Calculated properties

[r2SCAN+rVV10] otherwise clean GaAs(110) surface, reaction In(CH3)2* → InCH3* + CH3(g) (desorption of a radical) at a surface As atom, 1.35 nm² surface cell: r_In-C of the bond to be broken, before breaking = 2.16 Å